Simulation summary

| Crystal | Symmetry | Method | Result |
|---|---|---|---|
| SrCu₂Si | Cmcm, No. 63 | r2SCAN | energy of formation -0.24 eV per atom |
| FrReCl6 | C2/c | r²SCAN+rVV10 | magnetisation 0.10 T; spin polarisation at Fermi level 100 % |
| BaRuIrB₂ | I4̄m2, No. 119 | r2SCAN | electrons per atom (filled shells, B 2p) 2.5; band centre from the Fermi level (filled shells, B 2p) -3.83 eV |
| InTa₃Se₆ | P6₃/mcm, No. 193 | HSE06 | theoretical band gap with spin-orbit coupling 0.00 eV |
| NaCrF₆ | P1̄, No. 2 | r²SCAN+U | electron density of states mass 8.3 m_e; effective density of conduction states at 300 K 6e+20 per cm³; distance to the next conduction band of its spin 0.00 eV; distance to the conduction bottom of the other spin 0.86 eV; hole mass 14 m_e; hole density of states mass 9.1 m_e |
| Zr₆PtSe₂ | P6̄2m, No. 189 | r2SCAN | absorption of a small sphere in water (400 to 700 nm) 14 μm²/μm³; absorption of a small sphere in water (700 to 1350 nm) 3.8 μm²/μm³ |
| Pd5ZnS | P4/mmm | r2SCAN | interband ε2 (3 eV) 13; interband ε2 (5 eV) 4.8 |
| Er₆CoBr₁₀ | P1̄, No. 2 | r²SCAN+rVV10 | hole mass (along c) 0.59 m_e; hole mass (at 8° from a) 4.5 m_e; hole mass (normal to the ac plane) 10 m_e |
| AgTaF₆ | P4₂/mcm, No. 132 | r2SCAN | mean Bader charge (Ag) 0.88 e; mean Bader charge (Ta) 3.29 e; mean Bader charge (F) -0.69 e |
| CsNp(SO₄)₂ | P2₁/c, No. 14 | r²SCAN+U | field gradient Vzz (Cs) -1.73 ×10²¹ V/m²; field gradient's asymmetry (Cs) 0.90; quadrupole coupling size (Cs) 0.144 MHz; highest NQR line (Cs) 0.028 MHz |
| KNa2AgBr4 | Cmcm | r²SCAN+rVV10 | energy above hull 37 meV/atom; cohesive energy 3.00 eV/atom; density 3.74 g/cm³ |
| CaNi2O4 | C2/c | HSE06 | sizes of the largest moments within atomic spheres (Ni) 0.92 μB; sizes of the largest moments within atomic spheres (O) 0.11 μB |
| Sc₄CoNi₂Ir | R3̄m, No. 166 | r2SCAN | magnetisation 0.17 T; spin polarisation at Fermi level 25 % |
| YPd₄As₂ | P4₂/mnm, No. 136 | r2SCAN | electrons per atom (filled shells, As 4p) 3.6; band centre from the Fermi level (filled shells, As 4p) -4.36 eV |
| ThSn₂F₈ | C2/m, No. 12 | r²SCAN+rVV10 | electron mass within layers 0.94 m_e; electron density of states mass 1.6 m_e; effective density of conduction states at 300 K 4.8e+19 per cm³; distance to the next conduction band 0.33 eV; hole mass 4.5 m_e; hole mass within layers 4.0 m_e |
| NiCrF₆ | R3̄, No. 148 | r²SCAN+U | effective density of valence states at 300 K 2.4e+21 per cm³; distance to the next valence band of its spin 0.00 eV; distance to the valence top of the other spin 0.67 eV |
| Y₄GaSn₃ | Pmm2, No. 25 | r2SCAN | energy of formation -0.83 eV per atom |
| BaBi | C2/m | r²SCAN+rVV10 | reflectance (450 nm) 42 %; reflectance (550 nm) 38 %; reflectance (633 nm) 37 %; reflectance (650 nm) 36 % |
| PuSI | Pmmn, No. 59 | r²SCAN+rVV10 | mean electron mass 5.80 electron masses |
| LuY₁₅O₂₄ | C2, No. 5 | r2SCAN | mean Bader basin volume (Lu) 12.5 Å³; mean Bader basin volume (Y) 12.9 Å³; mean Bader basin volume (O) 16.2 Å³ |
| BaSr₂In₂Sb₄ | C2/m, No. 12 | r²SCAN+rVV10 | interband ε2 (0.5 eV) 4.1; interband ε2 (0.75 eV) 5.3; interband ε2 (1 eV) 11; interband ε2 (1.25 eV) 18; interband ε2 (1.5 eV) 16; interband ε2 (2 eV) 11 |
| CuMgGeO₄ | Imma, No. 74 | r²SCAN with spin–orbit coupling | orbital moments (spins along b, Cu) 0.025 μB; orbital moments (spins along a, Cu) 0.028 μB |
| Nb₄Ru | C2/m, No. 12 | r2SCAN | resistivity times mean free path along worst axis 10.5 ×10⁻¹⁶ Ω m² |
| CaHf(AsO4)2 | C2/m | r2SCAN | distance to the next valence band 0.43 eV |
| CaAgF₄ | I4/mcm, No. 140 | r2SCAN | bulk over shear modulus 2.30; longitudinal sound speed 5.31 km/s; transverse sound speed 2.79 km/s; mean sound speed 3.12 km/s; Debye temperature 388 K; minimum lattice thermal conductivity 1.1 W/(m K) |
| K₂AgPa₂Se₆ | C2/c, No. 15 | r²SCAN+rVV10 | energy of formation -1.39 eV per atom |
| FrRbVSe₃ | C2/m, No. 12 | r²SCAN+rVV10 | net moment 0.00 μB per atom |
| MgHf₄Co₅ | P4/mmm, No. 123 | r2SCAN | plasma frequency 3.01 eV; rms Fermi velocity 4.37 ×10⁵ m/s; resistivity times mean free path 25.5 ×10⁻¹⁶ Ω m²; lowest plasma frequency 0.96 eV; highest plasma frequency 3.62 eV; resistivity times mean free path along best axis 17.7 ×10⁻¹⁶ Ω m² |
| MnH₂C₆O₄S | C2/c, No. 15 | r²SCAN+rVV10 | hole density of states mass 13 m_e; effective density of valence states at 300 K 1.2e+21 per cm³; distance to the next valence band of its spin 0.00 eV |
| Sc₂CSb | P6₃/mmc, No. 194 | r2SCAN | shear modulus 62.5 GPa; Young's modulus 157 GPa; Poisson ratio 0.25; density 5.16 g/cm³; hydrostatic bulk modulus 106 GPa; universal anisotropy index 0.03 |
| SrLa₂Au | P4mm, No. 99 | r2SCAN | interband ε2 (3 eV) 6.0; interband ε2 (5 eV) 4.2 |
| SrZnCo2F8 | P2/m | r²SCAN+U | energy of formation -2.82 eV per atom |